Calculated properties

Crystal & System & Functional & Remark & Result \\
\hline
binding of the H2PO4⁻ anion to [Cr(H2PO4)(H2O)5]²⁺ yielding [Cr(H2PO4)2(H2O)4]⁺ + H2O in water & ligand, in any protonation state: phosphate & r2SCAN-D4/SMD//B3LYP-D4 with no outer waters & the same calculation in ωB97M-V/SMD missed its lab check; the method's mean absolute error on like measurements is 10.1 log units & log10 of the stability constant at 25 °C 12.9 \\
SiH2(NEt2)2 adsorbed on Si0.5Ge0.5(100), with OH on each dimer's Si and H on its Ge, on alternate sides of the row & not dissociated, surface concentration 0.41E14 cm-2 & RPBE-D3//r2SCAN+rVV10 & not checked against measurements; one random arrangement of the alloy & binding energy to the surface (negative if bound) -0.81 eV \\
antipolar orthorhombic (Pbca) Hf0.5Zr0.5O2 co-doped with 6.25 cat.% Al and 6.25 cat.% Ta & Hf14Zr14Al2Ta2O64 SQS supercell, one configuration, matched to the polar phase's (001) plane at 0% biaxial strain, own lowest-energy orientation & r2SCAN meta-GGA & not checked against measurements & energy relative to the polar orthorhombic Pca2_1 film 19.2 meV per formula unit \\
O vacancy with 2 N in place of 2 O beside it near the interface of amorphous HfO2 on monolayer WS2 & d_int = 1.1 Å (in a-HfO2, from interface #1) & TASK & one site in one model; a metastable level in HSE06; involves a charge at which two N have bonded as N2 or its anion; a nearby site is lower; a lower state of another sort isn't counted; the defect moves or rebonds away from this site; includes a wider rearrangement of the stack; the same calculation in HSE06 missed its lab check & trap energy above the valence band of 1L WS2, +5/+4 transition 1.47 eV \\
adsorbate-free Ru(0001) & loss peak (mostly the symmetric C-H stretch of CH3 bonded to C) in the infrared difference spectrum (after less before, reacting groups only, field normal to the surface, 20 cm-1 line width) of the step Et* → CH2=CH2* + H* (earlier: Et is adsorbed alone), 1.0 nm² supercell & r2SCAN+rVV10 & not checked against measurements; the product may have lower forms & per-cell reduction in infrared intensity IIR, from peak height as a single-line equivalent 15 km/mol \\
non-crystalline In–Ga–Zn oxide with [In]:[Ga]:[Zn] = 1:4:1 & O atom (bonded to 1 In, 1 Ga and 1 Zn at 1.88 to 2.04 Å), defect-free, melt-quenched sample 8 & r2SCAN meta-GGA & such values missed their lab check; a learned potential made the glass & ¹⁷O C_Q 5.25 MHz; EFG asymmetry parameter η 0.80 \\
amorphous In-Ga-Zn oxide (In:Ga:Zn = 2:3:1) & O atom (of those within 4 Å) whose 1s level changes most at an O vacancy holding one H (charge -1; with two electrons trapped on metals) & r2SCAN meta-GGA & such values missed their lab check; a learned potential made the glass; some sites may ionize in a larger cell; some sites aren't minima in HSE06; some sites include a lasting rearrangement of the glass; most sites are probably less stable than at charge +1 & average absolute ¹⁷O quadrupole coupling constant C_Q for 30 sites 4.02 MHz; min abs(C_Q) of ¹⁷O over 30 sites 2.23 MHz; highest absolute value of C_Q(¹⁷O) across 30 sites 6.98 MHz; site-to-site variation in the absolute ¹⁷O quadrupole coupling constant C_Q (1σ, 30 sites) 1.33 MHz; 4-site mean of the magnitude of C_Q = eQV_zz/h for O-17 bound to 2 In and 1 Ga 5.12 MHz; 3-site mean of the magnitude of C_Q = eQV_zz/h for O-17 bound to 2 In and 2 Ga 2.82 MHz \\
Si (silicon) & defect pair of a substitutional Bi impurity and a substitutional Sb impurity (Bi(Si)–Sb(Si)), total magnetic moment 0 μB for q = +2 and 1 μB for q = +1 & DD-r2SCAN & the pair isn't bound at some charges & ΔQ (+2/+1) 1.14 amu^½ Å; largest atomic displacement between the +2 and +1 charge states 0.08 Å \\
the reaction CO* → C* + O* on Si-terminated NbSi2(10-12) precovered with 11.7 O per nm² & 1.53 nm² cell & RPBE//rev-vdW-DF2 & not checked against measurements; the surface itself rearranges; the layer rearranges into a higher form than its reference, and a lower one may exist; the layer has a lower arrangement that the search missed; may include a further rebuilding of the surface & energy change of the surface reaction, each species adsorbed on its own -0.53 eV \\
SiH3SiH2SiH2 adsorbed on Si-terminated IrSi(011) (b < a < c) precovered with 8.9 Cl nm⁻² & 1.57 nm² surface supercell & rev-vdW-DF2 & - & q_ads (Bader) 0.66 e; adsorption-induced work function change -0.21 eV; wavenumber of the stiffest harmonic adsorbate mode 2244 cm⁻¹ \\
single Ir impurity in phosphosilicate glass at 1 P : 8 Si & charge q = +3, EF − E_VBM = Eg/2, mean of the per-cell minimum-energy sites & r2SCAN meta-GGA & not checked against measurements; the glass is a bond-switching model & formation energy in the Ir-rich limit (bulk Ir reference) 10.40 eV; incorporation energy relative to an isolated Ir atom 3.30 eV \\
reaction CuI* → Cu* + I* on Al-terminated θ-CuAl2(001) precovered with 15.7 Al per nm² & 1.46 nm² surface supercell & optB88-vdW//rev-vdW-DF2 & the same calculation in rev-vdW-DF2 missed its lab check on clean surfaces' barriers; the surface itself rearranges; it may split as it lands & intrinsic activation energy of the surface step, from the adsorbed reactant 0.01 eV \\